We ran rev-vdW-DF2//r2SCAN+rVV10 on HfCl4 adsorbed on a full inhibitor layer of trimethoxy(propyl)silane (bound by Si(nPr)(OMe)3 → SiC5H13O2* + CH3O*; 1.3 per nm²) on bare TiSi2(001) in the C54 phase (1.57 nm² cell) (remark: not checked against measurements; the slab has a lower form) and found that its energy of molecular adsorption, with negative values meaning bound is -1.21 eV.
We ran HSE06 ΔSCF on r2SCAN geometries on C on Si's site next to Ga on Si's site in diamond cubic Si (Fd-3m) (charge -1, atom: C with 3 Si at 1.97 Å and 1 Ga at 2.15 Å, part of the defect) (remark: such values missed their lab check; one k-point can split like atoms by about 0.3 eV) and found that its C 1s BE shift referenced to the carbon-on-silicon defect with charge 0 is -0.85 eV.
We ran r2SCAN on r2SCAN+rVV10 geometries on a C atom (bonded to 3 H and N; C-N 1.48 Å; one of 5 alike) of intact adsorbed Al(NMe2)3 on bare NiAl(110) (coverage 1.08 per nm²) and found that its ground-state q_Bader(C) is 0.28 e, its net Bader charge of the core-ionized carbon atom, core-hole charge included is -0.80 e, its adsorbate Bader electron gain in the core-hole state (overstates charge transfer) is 0.41 and its spread of initial-state C 1s binding-energy shifts over like sites (maximum minus minimum) is 0.30 eV.
We ran harmonic transition-state theory on r2SCAN+rVV10//rev-vdW-DF2 on cyclo[CH(CH2CH3)CH2CH2CH2CH2CH2]* → cyclo[C(CH2CH3)CH2CH2CH2CH2CH2]* + H* on Ru(0001) (remark: the same calculation in rev-vdW-DF2 missed its lab check on barriers) and found that its log₁₀ of the forward rate constant k_f (s⁻¹) at 200 °C is 4.6, its log₁₀ of the forward rate constant k_f (s⁻¹) at 300 °C is 6.1, its log₁₀ of the forward rate constant k_f (s⁻¹) at 400 °C is 7.2, its log10 k_b (s⁻¹ per site, unit coverages) at 300 °C is 5.3 and its base-10 logarithm of the reactive sticking coefficient at 300 °C is -0.4.
We ran ωB97M-V//ωB97X-D3(BJ) on MoCl(OH)⁺ formation from gas-phase MoCl2(OH) (e⁻ + MoCl2(OH) → MoCl(OH)⁺ + Cl + 2e⁻) (remark: not checked against measurements) and found that its thermochemical threshold E_th(0 K) is 12.06 eV.
When the calcium–xenon neutral-atom pair in isolation (lowest electronic state found, relative to the separate atoms) is calculated with scalar-relativistic CCSD(T) (remark: not checked against measurements), the pair potential V(r) at r = 2.2 Å is 4.484 eV, the pair potential V(r) at r = 2.4 Å is 2.489 eV, the pair potential V(r) at r = 2.6 Å is 1.430 eV, the pair potential V(r) at r = 2.8 Å is 0.864 eV, the pair potential V(r) at r = 3 Å is 0.551 eV and the pair potential V(r) at r = 3.25 Å is 0.331 eV.
We ran LAK on r2SCAN geometries on an O atom (bonded to 1 Ga and 3 Zn at 1.86 to 2.23 Å) in a-InGaZnO (In:Ga:Zn = 1:3:6) (defect-free, quenched sample 1) (remark: such values missed their lab check; a learned potential made the glass) and found that its C_Q (e²qQ/h) of ¹⁷O is -2.90 MHz.
We ran ωB97M-V//ωB97X-D3(BJ) on Ni(CO)3⁺ formation via neutral loss of CO from Ni(CO)4⁺ in the gas phase (remark: not checked against measurements; unsure, as CCSD(T) disagrees; the double hybrid and the other functionals disagree; may be wrong, to judge by measurements) and found that its dissociation energy (T = 0 K) is 0.80 eV.
We ran DFT (r2SCAN) on an In atom (bonded to 6 O at 2.11 to 2.32 Å) in a-InGaZnO (In:Ga:Zn = 4:1:1) (defect-free, quenched sample 3) (remark: such values missed their lab check, which had only other elements; a learned potential made the glass) and found that its ¹¹⁵In nuclear quadrupole coupling constant (C_Q) is -214 MHz and its electric-field-gradient (EFG) asymmetry η is 0.67.
We ran r2SCAN ΔSCF on r2SCAN+rVV10 geometries on a Si atom (bonded to 2 N and 2 C) of intact adsorbed SiMe2(NMe2)2 on dried amorphous SiO2 surface with strained, exposed Si and a free OH density of 1.4 nm⁻² (coverage 0.69 per nm²) (remark: its lab check passed, but had no case like this; one small patch, and a learned potential made the glass; the surface is metastable, as it has a lower form) and found that its Si 2p3/2 core ionization energy (relative to the vacuum level of the surface with no adsorbate, calibrated using one experimental peak) is 107.43 eV, its binding energy offset of the silicon 2p3/2 photoemission peak from the substrate's own peak is -1.38 eV, its initial-state contribution to the Si 2p3/2 core-level shift relative to the substrate peak is -0.89 eV and its Si 2p3/2 core-level shift from the substrate line (final-state part only) is -0.49 eV.
We ran hybrid DFT (HSE06) on an O vacancy near the interface of SiO2 on Si0.5Ge0.5(001) strained to Si (0.1 Å into the Si0.5Ge0.5 from interface 2, at a site bonded to 2 Si, Fermi level at the VBM of Si0.5Ge0.5, against O2 molecules) (remark: one site in one model; not checked against measurements) and found that its formation energy (q = 0) is 5.25 eV.
We ran PBEsol ΔSCF on r2SCAN+rVV10 geometries on an N atom (bonded to 2 C and Si, and to Zr of the surface) of intact adsorbed SiMe3(NMe2) on ZrO2(-111) (monoclinic, clean surface) (coverage 0.75 per nm²) (remark: its lab check passed, but had no case like this) and found that its N 1s core ionization energy (relative to the vacuum level of the surface with no adsorbate, calibrated using one experimental peak) is 404.34 eV.